DFT results

Crystal, Space group, System, Functional, Remark, Result, expt.
HfSnS2Se2, "Cm, No. 8", -, r2SCAN+D3(BJ), -, average Hf-site bond length (6 nearest neighbors) 2.621 Å, -
LaAu2Sn2, "I4/mmm, No. 139", -, MS2, doubtful: it includes the strain energy of another functional's geometry, formation energy from the elements -0.66 eV/atom, -
Ta3NbMo2, "P4/mmm, No. 123", -, DFT-PBEsol, -, "elastic stiffness c33 328.2 GPa; elastic stiffness c44 55.23 GPa; Poisson's ratio (Hill) 0.368; vL (polycrystal) 4.763 km/s; speed of sound (shear waves, polycrystal) 2.175 km/s; elastic Debye temperature θD 285.5 K", -
rock-salt CdO, -, +1.2% biaxial strain in the (001) plane, BLYP, -, mean density of states in a window of roughly ±0.2 eV centred on EF 0.264 states/eV per atom; Fermi-surface average of vF 2.066 10⁵ m/s; E_strain 2.120 meV/atom; average in-plane stress (σxx + σyy)/2 (tensile > 0) 1.936 GPa, -
Mo4SiGe, "I422, No. 97", -, DFT-HSE06, -, theoretical electronic band gap 0.00 eV, -
Ga2Al2As3P, "Fmm2, No. 42", -, DFT-PBEsol, -, theoretical electronic band gap 1.16 eV, -
BaSr4N2Se2, C2/m, -, MACE-MPA-0 (machine-learned potential), -, incompressibility 43 GPa, -
LaYV2O8, "I-4m2, No. 119", -, PET-OMAD-S (machine-learned potential), -, modulus of rigidity (Hill average) 43.46 GPa; Young's modulus (Voigt–Reuss–Hill average) 115.7 GPa; ω_max(Γ) of the simulation cell 874.2 cm⁻¹; mixing enthalpy with respect to I41/amd LaVO4 and I41/amd YVO4 18.83 meV/atom; Poisson's ratio (Hill) 0.331; vL (polycrystal) 6.209 km/s, -
SrRhF6, "R-3, No. 148", -, DFT-r2SCAN, -, maximum spin magnetic moment on a single atom 0.648 μ_B, -
ZnMoN2, "P63/mmc, No. 194", "+1% biaxial strain in the (0001) plane, other dimensions held", DFT-HSE06, -, theoretical Eg (direct) 2.324 eV, -
Ag3AsS4, "I-42m, No. 121", -, TM, -, formation energy from the elements -0.02 eV/atom, -
Si2Te3, "P-31m, No. 162", -, DFT-HSE06, -, theoretical electronic band gap 0.00 eV, Si2Te3 (P-31c): band gap 2.2 eV
BaHfN2, "I-42d, No. 122", -, DFT-r2SCAN, -, volume 19.1 Å³/atom, -
ellisite (Tl3AsS3), R3m, on the lattice of Tl3SbS3, DFT-r2SCAN, -, mean nearest-neighbor separation 2.590 Å; average As-site bond length (3 nearest neighbors) 2.265 Å, -
ZnAl2HfN4, "I-42m, No. 121", -, DFT-HSE06, doubtful, harmonic average of the effective mass of holes over crystal directions 1.613 m_0, -
RbTaSI4, "C2, No. 5", -, DFT-PBEsol, -, average high-frequency dielectric constant 6.323; static refractive index n(0) averaged over directions 2.514, -